First-principles data

Q: What does BLYP give for In₅P₂AsNSb (Cm) (remark: doubtful: it includes the strain energy of another functional's geometry)?
A: The E_mix (ref. In₅P₂As₂Sb and In₅P₂N₂Sb, both Cm) is 18.08 meV per atom.